Computed values

Crystal & Symmetry & Case & Theory & Remark & Result \\
\hline
tetragonal ordered Cs$_{0.5}$Rb$_{0.5}$MgBi & P4mm & V$_{\mathrm{Bi}}^{×}$ (site 2 of 2), 48 atoms/cell & WC & - & calculated energy gap between occupied and unoccupied states 0.000 eV \\
rhombohedral K$_{4}$PbF$_{6}$ & R$\bar{3}$c & V$_{\mathrm{Pb}}^{×}$, 44 atoms/cell & CAM-B3LYP & - & calculated energy gap between occupied and unoccupied states 5.208 eV \\
InGa4As2Sb3 & F222 & Ge substituting for Ga (site 2 of 2), 1 in 12 & DFT-LDA & - & calculated energy gap between occupied and unoccupied states 0.000 eV \\
trigonal Pb$_{5}$SnS$_{3}$Se$_{3}$ & P3m1 & - & DFT (PBEsol) & - & calculated energy gap between occupied and unoccupied states 0.058 eV \\
trigonal Ba$_{2}$MgF$_{6}$ & P$\bar{3}$m1 & O$_{\mathrm{F}}$, site fraction 1/18 & GW (G0W0 from r2SCAN) & - & calculated energy gap between occupied and unoccupied states 5.276 eV \\
tetragonal AgCuInGaSe$_{4}$ & I$\bar{4}$ & Zn$_{\mathrm{Cu}}$, site fraction 1/4 & PBEsol+D3(BJ) & - & calculated energy gap between occupied and unoccupied states 0.000 eV \\
Pb3Se2Te & P-3m1 & neutral Te vacancy, 24-atom cell & hybrid DFT (HSE06) & - & calculated energy gap between occupied and unoccupied states 0.000 eV \\
VCl3 & P-31m & neutral Cu interstitial, 24-atom cell & HSE06+D3(BJ) & - & calculated energy gap between occupied and unoccupied states 0.071 eV; net spin magnetic moment per cell 13 μ_B; maximum atom-resolved spin moment 1.975 μ_B \\
rhombohedral AlB$_{4}$P$_{3}$As$_{2}$ & R3m & V$_{\mathrm{Al}}^{×}$, 70 atoms/cell & DFT-LDA & - & calculated energy gap between occupied and unoccupied states 0.000 eV \\
trigonal Ga$_{9}$NAs$_{8}$ & P31m & H$_{\mathrm{i}}^{×}$, 36 atoms/cell & hybrid DFT (HSE06) & - & calculated energy gap between occupied and unoccupied states 0.000 eV \\
triclinic PbSnSe$_{2}$ & P$\bar{1}$ & - & WC & - & calculated energy gap between occupied and unoccupied states 0.000 eV \\
tetragonal Pb$_{7}$SSe$_{4}$Te$_{2}$ & I4mm & V$_{\mathrm{Pb}}^{×}$ (site 3 of 7), 28 atoms/cell & GAM & - & calculated energy gap between occupied and unoccupied states 0.124 eV \\
α-GeTe & R3m & Cr$_{\mathrm{Ge}}$, Cr doping level: 12.5% & vdW-DF-cx+U & - & calculated energy gap between occupied and unoccupied states 0.000 eV \\
orthorhombic Pb$_{2}$ScTaO$_{6}$ & Pmm2 & Cl$_{\mathrm{O}}$ (site 3 of 5), Cl doping level: 8.33% & PBE0 & - & calculated energy gap between occupied and unoccupied states 0.000 eV \\
tetradymite-type Sb2SeTe2 & R-3m & Bi substituting for Se, 1 in 7 & rVV10 & - & calculated energy gap between occupied and unoccupied states 0.000 eV \\
AgC4N3 & Ima2 & B substituting for N (site 2 of 2), 16.7% B & DD-RSH-CAM & - & calculated energy gap between occupied and unoccupied states 3.461 eV \\
In4GaAs3Sb2 & Cm & neutral In vacancy (site 1 of 4), 30-atom cell & hybrid DFT (HSE06) & - & calculated energy gap between occupied and unoccupied states 0.000 eV \\
orthorhombic ZnSiN$_{2}$ & Pna2$_{1}$ & Ru$_{\mathrm{Zn}}$, Ru doping level: 25% & hybrid DFT (HSE06) & - & calculated energy gap between occupied and unoccupied states 0.821 eV; net spin magnetic moment per cell 2 μ_B; maximum atom-resolved spin moment 1.283 μ_B \\
hexagonal BeHfSi & P6$_{3}$/mmc & Sn$_{\mathrm{Si}}$, site fraction 1/24 & DFT (PBEsol) & - & calculated energy gap between occupied and unoccupied states 0.000 eV \\
tetragonal Cu$_{4}$Hf$_{3}$Sn$_{4}$ & I$\bar{4}$2m & V$_{\mathrm{Hf}}^{×}$ (site 2 of 2), 33 atoms/cell & hybrid DFT (HSE06) & - & calculated energy gap between occupied and unoccupied states 0.000 eV \\
monoclinic ordered Mg$_{0.25}$Cd$_{0.75}$S$_{0.375}$Se$_{0.625}$ & Cm & Sb$_{\mathrm{Mg}}$ (site 1 of 2), site fraction 1/4 & r2SCAN+D3(BJ)-ATM & - & calculated energy gap between occupied and unoccupied states 0.000 eV \\
CdO & R3m & - & DFT-LDA & - & calculated energy gap between occupied and unoccupied states 0.000 eV \\
scheelite-type ScVO$_{4}$ & I4$_{1}$/a & W$_{\mathrm{V}}$, site fraction 1/8 & hybrid DFT (HSE06) & - & calculated energy gap between occupied and unoccupied states 2.057 eV; net spin magnetic moment per cell 1 μ_B; maximum atom-resolved spin moment 0.800 μ_B \\
orthorhombic ScAg$_{2}$CoF$_{7}$ & Imma & Ca$_{\mathrm{Sc}}$, site fraction 1/4 & hybrid DFT (HSE06) & not the ground state; doubtful & calculated energy gap between occupied and unoccupied states 0.000 eV \\